Simulation summary

1. SrCa2Zn2 (I4/mmm): DFT-LDA density of states within about 0.4 eV of the Fermi level 0.990 states/eV per atom
2. Ti<sub>4</sub>Mo<sub>4</sub>C<sub>3</sub>N<sub>5</sub> (P3m1, no. 156), W<sub>Mo</sub> (site 2 of 4), with 8.33% tungsten: HSE12s density of states within about 0.4 eV of the Fermi level 0.371 states/eV per atom
3. kagome metal KV<sub>3</sub>Sb<sub>5</sub>: TM density of states within about 0.4 eV of the Fermi level 0.602 states/eV per atom
4. Mg4GaSn3 (P4/mmm), neutral Sn interstitial, 32-atom cell, from the pure elements: r2SCAN+SOC (remark: doubtful: it includes the strain energy of another functional's geometry) defect formation energy 0.83 eV